DFT results

We ran DD-r2SCAN on the point defect K<sub>Ga</sub> in wurtzite gallium nitride (net spin 0 μB at charge +2 and 1 μB at charge +1) (remark: the spin is unsure; may be a broken-symmetry spin state; such values missed their lab check) and found that its E<sub>em</sub> for electron capture at q = +2 (vertical, if radiative) is 2.41 eV and its vertical optical ionization energy, hole to the valence band, initial charge state +2 is 1.28 eV.
We ran r2SCAN on Nb at the Σ11 (113)[1-10] symmetric tilt grain boundary in bcc Mo (one solute atom per 0.99 nm²) (remark: this method missed its lab check) and found that its minimum segregation energy over all sites, relative to a substitutional site in bulk Mo (negative if bound) is -0.57 eV.
We ran rev-vdW-DF2//r2SCAN+rVV10 on the reaction 1/2 Cl2(g) → Cl(surface) on rearranged form of bare C54-TiSi2(001), after adsorbing 0.6 Cl per nm² (1.57 nm² cell) (remark: not checked against measurements; a rebuilt layer, which a real surface needn't reach) and found that its mean ΔE<sub>rxn</sub> from zero up to this coverage is -2.61 eV.
When a slab model of the orthorhombic Pca21 ZrO<sub>2</sub> (101) surface (free-standing, 8 cation layers) (polar axis c, at -3% biaxial strain, with 1 × (OH⁻ added on the positive face and H⁺ added on the negative face) per 35 Å² cell) is calculated with HSE06 on r2SCAN+rVV10 geometries (remark: not checked against measurements; sensitive to the arrangement of H; the k-mesh can miss a band edge), the electron affinity from the bulk CBM at the positive polar surface is 1.52 eV and the bulk-based EA of the negatively polarized surface is 1.54 eV.
When a neutral In atom on Si's site in Cl-covered Si(001)-2×1 (2.36 nm² cell) is calculated with rev-vdW-DF2//r2SCAN+rVV10 (remark: r2SCAN+rVV10 missed its lab check), the segregation energy from layer 9 to the surface layer, negative if favorable is -0.53 eV, the segregation energy from the ninth to the second atomic layer, negative if favourable is -0.20 eV, the segregation energy from the ninth to the third atomic layer (between the dimer rows), negative if favourable is -0.32 eV, the segregation energy from layer 9 to layer 3 (beneath a dimer row), negative if favorable is 0.02 eV, the layer-9-to-layer-4 segregation energy, inter-row position, negative values favour segregation is -0.25 eV and the energy change on moving the atom from the ninth to the fourth layer, beneath a dimer row is 0.13 eV.
We ran r2SCAN on r2SCAN+rVV10 geometries on an O atom (in CH3O; bonded to C, and to Si of the surface; accepting an H bond from O) of reacted Hf(OMe)4 (split into C3H9HfO3 (on O and Si) and CH3O (on Si)) on amorphous SiO<sub>2</sub> after drying, with 1.4 free OH/nm² and exposed, strained Si centers (coverage 0.69 per nm²) (remark: one small patch, and a learned potential made the glass; the surface is metastable, as it has a lower form; other products may be lower) and found that its ground-state QTAIM charge of O is -1.38 e, its Bader charge of O with the core hole (hole charge included) is -0.77 e and its increase in the adsorbate's Bader electron population with the core hole (an overestimate of the charge transfer) is 0.13.
When an O atom (bonded to 1 Ga and 3 Zn; 2.75 Å from the defect) at interstitial H (charge -1; as a hydroxyl; nearest metals Ga at 2.2 Å, Ga at 2.4 Å, Zn at 2.4 Å, Zn at 2.6 Å and Zn at 2.7 Å) in amorphous ternary oxide containing gallium and zinc in a mole ratio of 1 to 1 is calculated with r2SCAN (remark: such values missed their lab check; a learned potential made the glass; metals trap two of the electrons, and in HSE06 such forms are almost never as stable as charge +1; includes a lasting rearrangement of the glass), the NQCC C_Q for ¹⁷O is -2.68 MHz and the EFG asymmetry parameter η is 0.59.
We ran rev-vdW-DF2 on an antiparallel bilayer of HfS2 on ZrS2 midway between AbC AcB and AbC BaC stacking (sites lettered from the bottom, anions in capitals, strained to a common lattice) (remark: not checked against measurements) and found that its change in electrostatic potential from the bottom vacuum to the top vacuum is 26.7 mV.
We ran PBEsol on the band of the Hf-F stretch of F bonded to Hf (6 modes per cell) on fluorinated monoclinic HfO2(-111), with 18.3 F per nm² (1.3 nm² cell) (remark: such values missed their lab check in r2SCAN+rVV10) and found that its harmonic band position averaged over modes with intensities as weights is 649 1/cm.
We ran rev-vdW-DF2 on Mo(NH<sub>3</sub>)(PF<sub>3</sub>)<sub>2</sub>* dissociation to Mo(NH<sub>2</sub>)(PF<sub>3</sub>)<sub>2</sub>* and H* on the Mo/N termination of β-Mo<sub>2</sub>N(001) and found that its N-H bond length in the transition state (breaking bond) is 1.36 angstrom, its imaginary frequency of the transition state (magnitude, rigid slab) is 1150 1/cm, its net Bader charge of the adsorbate at the transition state is -0.88 e and its ZPE difference between transition state and initial state is -0.16 eV.
When the close-packed A-type ledge, whose riser is a square microfacet, on the (111) face (nitrogen termination) of TiN (titanium nitride) (Fm-3m) (unreconstructed, one layer high, from the vicinal (113) surface with terraces 4.3 Å wide, second lowest-energy edge termination in PBEsol at midway chemical potentials, whose least coordinated atom is Ti with 3 neighbours, with 1.3 fewer N atoms per period than the crystal and its terraces would have) is calculated with PBEsol (remark: such dipoles came out smaller than the few measured ones), the step-induced dipole moment μ per edge repeat (μ > 0 lowers the work function) is 1.429 D.
We ran LAK + Boltzmann transport with a constant mean free path on Bi5 Hf1 La3 (P6<sub>3</sub>/mcm) (r2SCAN structure) (remark: not checked against measurements; without dispersion, so weakly bound layers or chains may lie too far apart) and found that its orbital magnetoresistance with the field perpendicular to the current (three-axis average, field × mean free path = 100 T nm) is 2.7 %, its orbital magnetoresistance with the field perpendicular to the current (three-axis average, field × mean free path = 1000 T nm) is 44 %, its ordinary (orbital) longitudinal magnetoresistance averaged over three axes at a field–mean-free-path product of 100 T nm is 1.9 % and its ordinary (orbital) longitudinal magnetoresistance averaged over three axes at a field–mean-free-path product of 1000 T nm is 22 %.